First-principles data

Q: What does r2SCAN+U give for indium titanium fluoride (InTiF6) in P-1?
A: The total magnetic moment per atom is 0.12 μB per atom.